the gas-phase dissociative electron attachment e⁻ + Sb(OEt)3 → Sb(OEt)2 + OEt⁻ was studied in r²SCAN-D4//ωB97X-D3(BJ) (remark: not checked against measurements), where its thermodynamic threshold (T = 0 K) equals 1.54 eV.
the gas-phase dissociative electron attachment e⁻ + GeF3(NH2) → GeF2(NH2) + F⁻ was studied in r²SCAN-D4//ωB97X-D3(BJ) (remark: not checked against measurements), where its thermodynamic threshold (T = 0 K) equals 1.93 eV.
the gas-phase dissociative electron attachment e⁻ + Si(nPr)F3 → SiF3⁻ + nPr was studied in PBE0-D3(BJ)//ωB97X-D3(BJ) (remark: not checked against measurements), where its thermodynamic threshold (T = 0 K) equals 1.75 eV.
the gas-phase dissociative ionization e⁻ + CoMe2 → CoMe⁺ + CH3 + 2 e⁻ was studied in r²SCAN-D4//ωB97X-D3(BJ) (remark: not checked against measurements), where its thermodynamic threshold (T = 0 K) equals 9.54 eV.
the gas-phase ion-pair formation e⁻ + MoO2Cl(NEtMe) → MoO2Cl⁻ + NEtMe⁺ (rearranged) + e⁻ was studied in ωB97M-V//ωB97X-D3(BJ) (remark: not checked against measurements; a ground state's spin is unsure), where its thermodynamic threshold (T = 0 K) equals 6.16 eV.
dissociative electron ionisation of an isolated WO2Cl2 molecule into WOCl2⁺, atomic oxygen and 2 outgoing electrons was studied in r²SCAN-D4//ωB97X-D3(BJ) (remark: not checked against measurements), where its thermodynamic threshold (T = 0 K) equals 15.87 eV.
Within r²SCAN-D4//ωB97X-D3(BJ), dissociative electron ionisation of an isolated NiHBr molecule giving neutral NiBr, H⁺ and 2 outgoing electrons (remark: not checked against measurements) is found to have a thermodynamic threshold (T = 0 K) of 16.25 eV.
the gas-phase ion-pair formation e⁻ + Htriaz → triaz⁺ + H⁻ + e⁻ (parent molecule: 1,3-diisopropyltriazene, triaz: the neutral radical of the 1,3-diisopropyltriazenido ligand) was studied in r²SCAN-D4//ωB97X-D3(BJ) (remark: not checked against measurements), where its thermodynamic threshold (T = 0 K) equals 9.34 eV.
dissociative electron ionisation of an isolated SiFClBrI molecule into SiFClBr⁺, atomic iodine and 2 outgoing electrons was studied in B2GP-PLYP-D3(BJ)//ωB97X-D3(BJ) (remark: not checked against measurements), where its thermodynamic threshold (T = 0 K) equals 11.13 eV.
Within PBE0-D3(BJ)//ωB97X-D3(BJ), the gas-phase dissociative ionization e⁻ + GaH3(PMe3) → GaH3⁺ (as loosely held pieces) + PMe3 + 2 e⁻ (remark: not checked against measurements) is found to have a thermodynamic threshold (T = 0 K) of 11.20 eV.
the gas-phase dissociative electron attachment e⁻ + PH(OMe) → P(OMe) + H⁻ was studied in PBE0-D3(BJ)//ωB97X-D3(BJ) (remark: not checked against measurements), where its thermodynamic threshold (T = 0 K) equals 2.46 eV.
dissociative electron ionisation of an isolated HfF(OH)2 molecule giving neutral Hf(OH)2, F⁺ and 2 outgoing electrons was studied in ωB97M-V//ωB97X-D3(BJ) (remark: not checked against measurements), where its thermodynamic threshold (T = 0 K) equals 23.99 eV.
the gas-phase dissociative ionization e⁻ + Ti(C5Me5) → Ti + C5Me5⁺ + 2 e⁻ was studied in B2GP-PLYP-D3(BJ)//ωB97X-D3(BJ) (remark: not checked against measurements; a ground state's spin is unsure), where its thermodynamic threshold (T = 0 K) equals 10.03 eV.
the gas-phase dissociative ionization e⁻ + SnF4(NCMe) → SnF3(NCMe) + F⁺ + 2 e⁻ (NCMe: acetonitrile) was studied in r²SCAN-D4//ωB97X-D3(BJ) (remark: not checked against measurements), where its thermodynamic threshold (T = 0 K) equals 22.24 eV.
the gas-phase dissociative ionization e⁻ + HfCl3(NHMe) → HfCl2(NHMe) + Cl⁺ + 2 e⁻ was studied in B2GP-PLYP-D3(BJ)//ωB97X-D3(BJ) (remark: not checked against measurements), where its thermodynamic threshold (T = 0 K) equals 18.22 eV.
Within r²SCAN-D4//ωB97X-D3(BJ), dissociative electron ionisation of an isolated SiCl3(NH3) molecule giving neutral SiCl2(NH3), Cl⁺ and 2 outgoing electrons (remark: not checked against measurements) is found to have a thermodynamic threshold (T = 0 K) of 15.60 eV.
Within ωB97M-V//ωB97X-D3(BJ), the ionizing electron–Co(CO)(NO)(PH3) collision producing Co(CO)(PH3) + NO⁺ + 2e in the gas phase (remark: not checked against measurements; the double hybrid and the other functionals disagree; spin-contaminated) is found to have a thermodynamic threshold (T = 0 K) of 11.01 eV.
the gas-phase dissociative ionization e⁻ + ZnMe2(py) → ZnMe(py) + CH3⁺ + 2 e⁻ (py: pyridine) was studied in B2GP-PLYP-D3(BJ)//ωB97X-D3(BJ) (remark: not checked against measurements), where its thermodynamic threshold (T = 0 K) equals 12.80 eV.
Within r²SCAN-D4//ωB97X-D3(BJ), the gas-phase ion-pair formation e⁻ + MoOCl(NH2) → MoOCl⁺ + NH2⁻ + e⁻ (remark: not checked against measurements; a ground state's spin is unsure) is found to have a thermodynamic threshold (T = 0 K) of 11.46 eV.
the gas-phase dissociative electron attachment e⁻ + SbH2(SiH3) → SbH2⁻ + SiH3 was studied in r²SCAN-D4//ωB97X-D3(BJ) (remark: not checked against measurements), where its thermodynamic threshold (T = 0 K) equals 1.03 eV.
the gas-phase dissociative ionization e⁻ + SiHF2Br → SiF2Br⁺ + H + 2 e⁻ was studied in PBE0-D3(BJ)//ωB97X-D3(BJ) (remark: not checked against measurements), where its thermodynamic threshold (T = 0 K) equals 12.34 eV.
Within PBE0-D3(BJ)//ωB97X-D3(BJ), the gas-phase dissociative ionization e⁻ + GaMe2(OSiMe3) → GaMe(OSiMe3)⁺ + CH3 + 2 e⁻ (remark: not checked against measurements) is found to have a thermodynamic threshold (T = 0 K) of 9.37 eV.
the gas-phase dissociative ionization e⁻ + GaMe2(OAc) → GaMe2 + OAc⁺ (rearranged) + 2 e⁻ was studied in ωB97M-V//ωB97X-D3(BJ) (remark: not checked against measurements), where its thermodynamic threshold (T = 0 K) equals 12.68 eV.
Within r²SCAN-D4//ωB97X-D3(BJ), the MoO2Cl⁻ + Cl dissociation channel of electron attachment to an isolated MoO2Cl2 molecule (remark: not checked against measurements; a ground state's spin is unsure) is found to have a thermodynamic threshold (T = 0 K) of 2.06 eV.
Within CCSD(T)//ωB97X-D3(BJ), dissociative electron ionisation of an isolated CrOF2 molecule into CrF2⁺, atomic oxygen and 2 outgoing electrons (remark: not checked against measurements; some of this molecule's thresholds have a large triples correction) is found to have a thermodynamic threshold (T = 0 K) of 14.98 eV.
Within B2GP-PLYP-D3(BJ)//ωB97X-D3(BJ), dissociative electron ionisation of an isolated SnH2(AsH3) molecule into SnH(AsH3)⁺, atomic hydrogen and 2 outgoing electrons (remark: not checked against measurements) is found to have a thermodynamic threshold (T = 0 K) of 8.96 eV.
gas-phase dissociative electron capture by [GaH3(thf)] producing [GaH3]⁻ and neutral tetrahydrofuran (thf: tetrahydrofuran) was studied in CCSD(T)//ωB97X-D3(BJ) (remark: not checked against measurements), where its thermodynamic threshold (T = 0 K) equals 0.47 eV.
the gas-phase ion-pair formation e⁻ + CH2=CF → CF⁺ + CH2⁻ + e⁻ (parent molecule: 1-fluorovinyl radical) was studied in PBE0-D3(BJ)//ωB97X-D3(BJ) (remark: not checked against measurements), where its thermodynamic threshold (T = 0 K) equals 14.31 eV.
the gas-phase dissociative ionization e⁻ + RhCp(SMe2) → RhCp + Me2S⁺ + 2 e⁻ was studied in ωB97M-V//ωB97X-D3(BJ) (remark: not checked against measurements; a ground state's spin is unsure), where its thermodynamic threshold (T = 0 K) equals 9.78 eV.
H⁻ production by DEA to gas-phase CrO2H2 with CrO2H as the neutral fragment was studied in CCSD(T)//ωB97X-D3(BJ) (remark: not checked against measurements; some of this molecule's thresholds have a large triples correction), where its thermodynamic threshold (T = 0 K) equals 1.69 eV.
the gas-phase dissociative ionization e⁻ + P(OEt) → P⁺ + OEt + 2 e⁻ was studied in ωB97M-V//ωB97X-D3(BJ) (remark: not checked against measurements; a structure keeps a stray imaginary mode), where its thermodynamic threshold (T = 0 K) equals 13.56 eV.
Within CCSD(T)//ωB97X-D3(BJ), the gas-phase dissociative ionization e⁻ + NsBu2 → CH3CH2CH(CH3)NC(CH3)CH2CH3⁺ + H + 2 e⁻ (parent molecule: di-sec-butylaminyl radical) (remark: not checked against measurements) is found to have a thermodynamic threshold (T = 0 K) of 9.30 eV.